Within ωB97X-D3(BJ), the first-order saddle point on the gas-phase protolysis pathway from Hf(CH<sub>3</sub>O)(OH)<sub>3</sub> + H<sub>2</sub>O to Hf(OH)<sub>4</sub> + CH<sub>3</sub>OH (on the singlet potential energy surface) is found to have a length of the forming H–O bond of 1.16 Å and a Mayer bond index for the forming H-O bond of 0.52.